Within LDA, Ni5TiS2 in I4/mmm is found to have a mean density of states in a window of roughly ±0.2 eV centred on EF of 0.630 states/eV per atom.
Within LDA, CaCu₄As₂ in R3̄m is found to have a mean density of states in a window of roughly ±0.2 eV centred on EF of 0.200 states/eV per atom.
YRu₃B₂ in P6/mmm was studied in PBEsol+SOC, where its mean density of states in a window of roughly ±0.2 eV centred on EF equals 0.634 states/eV per atom.
Within LDA, Co₃CuAl₂ in P3m1 (under 4.5 GPa) is found to have a mean density of states in a window of roughly ±0.2 eV centred on EF of 0.966 states/eV per atom, a DOS spin polarization near EF of -17.41 % and a largest single-site spin moment (m_max) of 1.050 μ_B.
Within LDA (VWN), ScHf₂As in Cmcm is found to have a mean density of states in a window of roughly ±0.2 eV centred on EF of 0.934 states/eV per atom.
Within PBEsol, MgMn₂Rh₃ in P4/mmm is found to have a mean density of states in a window of roughly ±0.2 eV centred on EF of 0.817 states/eV per atom, a DOS spin polarization near EF of 72.78 % and a largest single-site spin moment (m_max) of 3.214 μ_B.
Ta₂AgTe₄ in P3m1 was studied in r2SCAN+rVV10, where its mean density of states in a window of roughly ±0.2 eV centred on EF equals 0.566 states/eV per atom.
Ta4Ru5Al in P4/mmm was studied in rSCAN, where its mean density of states in a window of roughly ±0.2 eV centred on EF equals 0.701 states/eV per atom.
Rh₇Al in Fm3̄m was studied in BEEF-vdW, where its mean density of states in a window of roughly ±0.2 eV centred on EF equals 1.087 states/eV per atom, its arithmetic mean of the Voigt and Reuss shear moduli equals 127.9 GPa, its E_VRH equals 322.6 GPa, its single-crystal elastic constant C11 equals 340.6 GPa, its single-crystal elastic constant C12 equals 166.7 GPa and its single-crystal elastic constant C44 equals 165.7 GPa.
Within PBEsol, CrPt₂ in Immm (remark: not the ground state; doubtful) is found to have a mean density of states in a window of roughly ±0.2 eV centred on EF of 0.840 states/eV per atom, an avg. Fermi velocity vF of 3.722 10⁵ m/s, an arithmetic mean of the Voigt and Reuss shear moduli of 152.6 GPa, an E_VRH of 390.3 GPa, a νH of 0.279 and a longitudinal acoustic velocity (polycrystalline average) of 5.285 km s⁻¹.
RuNb₃ in P2₁/m (fixed RuMo₃ cell) was studied in r2SCAN+rVV10, where its mean density of states in a window of roughly ±0.2 eV centred on EF equals 1.034 states/eV per atom.
Ba₃Ga₄Ge₂ in C2/m (+1.5% (001) biaxial strain, out-of-plane dimension fixed) was studied in PBEsol, where its mean density of states in a window of roughly ±0.2 eV centred on EF equals 0.454 states/eV per atom, its E_strain equals 4.228 meV per atom and its mean biaxial stress (tension positive) equals 1.575 GPa.